B_Al–Ca_Al in wurtzite AlN (charge 0, spin 1/2, about Cs symmetry, nucleus: Ca with 4 N at 2.19 to 2.26 Å, part of the defect, 3.0 Å from the atom with the most spin) was studied in HSE06 hybrid DFT, where its ⁴³Ca quadrupolar coupling constant CQ equals -1.81 MHz, its nuclear quadrupole coupling asymmetry η equals 0.12 and its spin density integrated over the atom's Voronoi cell equals 0.001 electrons.

Fe_B in free-standing monolayer h-BN was studied in HSE06 hybrid DFT (remark: depends on the cell's size; a hybrid suits the metal reservoir poorly; a lower bound, as the guest's own compounds aren't counted; not checked against measurements), where its E^f(q = 0) at the B-rich limit, Fe chemical potential set by bulk bcc Fe equals 5.66 eV and its E^f(q = 0) at the N-rich limit, Fe chemical potential set by bulk bcc Fe equals 2.99 eV.

Within HISS, the P_Ga defect in zinc-blende GaP in No. 216 (μ_tot(q = +1) = 1 μB, μ_tot(q = 0) = 0 μB) (remark: one vibration describes it poorly; such values missed their lab check) is found to have a Huang–Rhys factor S for relaxation in charge state +1 from the geometry of charge state 0 of 55, a ħΩ (charge +1, +1/0 configuration coordinate) of 27 meV, a Huang–Rhys factor S for relaxation in charge state 0 from the geometry of charge state +1 of 14 and a ħΩ (charge 0, +1/0 configuration coordinate) of 26 meV.

Within RPBE//rev-vdW-DF2, the reaction AlH(CH3)2* → Al(CH3)2* + H* on Al-terminated RuAl(100) precovered with 2.5 Me-amd per nm² (1.61 nm² cell, Me-amd: N,N'-dimethylacetamidinate) is found to have a forward activation barrier from the adsorbed reactant of 0.97 eV, a reverse barrier referenced to the products adsorbed separately of 0.31 eV and a transition-state energy relative to the gas-phase reactant of 0.79 eV.